Computed values

| compound | space group | system | theory | remark | result |
|---|---|---|---|---|---|
| 2-butyne adsorbed on α-cristobalite SiO2(101) with 4.9 single silanols per nm² | - | coverage 0.61 per nm², intact | ωB97M-V//r2SCAN+rVV10 | the same calculation in r2SCAN+rVV10 missed its lab check | Ead (negative values indicate attraction to the surface) -0.57 eV |
| cubic CTi | Fm-3m, #225 | silicon atoms randomly occupying titanium lattice sites, 2.9 per 100 lattice sites, or 6% of the Ti sites | LDA on PBEsol geometries | - | Fermi-level DOS per atom 0.14 states/(eV atom) |
| the reaction CH2C(O)CHC(CH2)O* + O* → CH2C(O)CHC(CH)O* + OH* on Rh(111) | - | - | r2SCAN+rVV10//rev-vdW-DF2 | the same calculation in rev-vdW-DF2 missed its lab check; the slab's lower magnetic state isn't used | barrier height from the separately adsorbed reactants 1.82 eV |
| missing oxygen atom in amorphous Ga-Zn oxide with an Ga-to-Zn atomic ratio of 1:2 | - | 156-atom sample no. 4 | HSE06 + transition-state theory with r2SCAN prefactors | a learned potential made the glass; not checked against measurements | lg(D / cm² s⁻¹) at 100 °C, Fermi level at EC, with trapping at charge 0 -27.9; lg(D / cm² s⁻¹) at 200 °C, Fermi level at EC, with trapping at charge 0 -21.9; lg(D / cm² s⁻¹) at 300 °C, Fermi level at EC, with trapping at charge 0 -18.0; lg(D / cm² s⁻¹) at 400 °C, Fermi level at EC, with trapping at charge 0 -15.3 |
| isolated Y⁰–W⁰ atom pair | - | lowest electronic state found, relative to the separate atoms | scalar-relativistic LDA | not checked against measurements | interatomic potential energy U(r) at r = 0.8 Å 588.0 eV; interatomic potential energy U(r) at r = 0.9 Å 356.7 eV; interatomic potential energy U(r) at r = 1 Å 218.1 eV |
| aqueous conversion of [Ti(C6H5O)(OH)3(H2O)] (distorted trigonal bipyramidal, singlet, ligand bound by 1 phenolic O) to [Ti(C6H5O)(OH)3] (tetrahedral, singlet, ligand bound by 1 phenolic O) | - | balanced by liquid water; ligand, in any protonation state: phenolate | PBE0-D3(BJ)/SMD//B3LYP-D4 with no outer waters | not checked against measurements | standard Gibbs energy difference (products − reactants) at 25 °C -9.0 kJ/mol |
| gas-phase reaction NbO(NH2)3 → NbO(NH2)2 + NH2 | - | - | CCSD(T)//PBE0-D3(BJ) | not checked against measurements | BDE at 298 K 388.3 kJ/mol |
| gaseous [Y(NCO)3]2 | - | - | PBE0-D3(BJ) | - | min. d(Y-N) (central atom–ligand) 2.132 angstrom; max. Y-N bond length (central atom to ligand) 2.281 angstrom; q_IAO of the central Y 1.49 e; net atomic charge of the central yttrium atom by Bader partitioning 2.29 e; interatomic distance between the two central atoms 5.681 angstrom |